Calculated properties

Within SCAN, the (001) surface plane of scheelite LaNbO<sub>4</sub> (11.5 Å thick film) is found to have an electron affinity (EA) of 2.9 eV. Experiment gives the (110) surface of InSb (F-43m) an electron affinity of 4.59 eV (single crystal, (110) face, photoelectric threshold minus gap). Within GGA-PBE, the (110) surface plane of zinc-blende InSb (space group F-43m, #216) (18.8 Å thick film) is found to have an electron affinity (EA) of 4.3 eV. Experimentally, ZnSe (F-43m) has an electron affinity of 4.09 eV (300 K). The (10-10) surface plane of 4H-ZnSe (space group P6<sub>3</sub>mc, #186) (3.4 Å thick film) was studied in HSE06@PBE, where its electron affinity (EA) equals 3.3 eV. The (10-10) surface of wurtzite AlP (space group P63mc) (16.8 Å film) was studied in GGA-PBE, where its electron affinity (EA) equals 3.9 eV. Within rev-vdW-DF2, the (010) surface plane of ScAl<sub>5</sub>N<sub>6</sub> (space group C2/m, #12) (13.2 Å thick film) is found to have an electron affinity (EA) of 3.8 eV. In experiments on GaP (F-43m), the electron affinity is 4 eV (300 K). The (10-10) surface plane of wurtzite GaP (10.1 Å thick film) was studied in PBE+D3(BJ), where its electron affinity (EA) equals 3.8 eV. The (11-20) surface plane of ordered Ge<sub>0.25</sub>Si<sub>0.75</sub> (space group P3m1, #156) (5.8-Å-thick slab passivated with hydrogen) was studied in GGA-PBE, where its electron affinity (EA) equals 2.9 eV. Within SCAN, the (11-20) surface plane of ordered CdS<sub>0.5</sub>Se<sub>0.5</sub> (space group P3m1, #156) (8.4 Å thick film) is found to have an electron affinity (EA) of 4.1 eV. The (100) surface of BaSeO3 (space group P21/m) (8.9 Å film) was studied in GGA-PBEsol (remark: doubtful), where its electron affinity (EA) equals 1.1 eV. Within LDA, the (11-20) surface of NaBiTe2 (space group R3m) (7.9 Å film) is found to have an electron affinity (EA) of 4.3 eV. The (010) surface plane of YScInN<sub>3</sub> (space group Imm2, #44) (4.7 Å thick film) was studied in GGA-PBE, where its electron affinity (EA) equals 2.5 eV. Within r²SCAN, the (111) surface plane of diamond-cubic Ge (6.7-Å-thick slab passivated with hydrogen) is found to have an electron affinity (EA) of 4.0 eV. Within HSE06@PBE, a (0001)-oriented slab of Si<sub>3</sub>N<sub>4</sub> (~7 Å thick, outermost N replaced by P) is found to have an electron affinity (EA) of 3.9 eV. The (010) surface plane of ordered Hf<sub>0.5</sub>Ti<sub>0.5</sub>O<sub>2</sub> (space group P2<sub>1</sub>2<sub>1</sub>2, #18) (7.6 Å thick film) was studied in GGA-PBEsol, where its electron affinity (EA) equals 3.9 eV. Within r2SCAN+rVV10, the (100) surface of AgInS2 (space group Pna21) (10.5 Å film) is found to have an electron affinity (EA) of 4.8 eV. As measured, Ta2O5 (phase not stated) has an electron affinity of 3.2 eV. Within optB88-vdW, the (110) surface plane of Ta<sub>2</sub>O<sub>5</sub> (space group Cmmm, #65) (3.7 Å thick film) is found to have an electron affinity (EA) of 4.0 eV.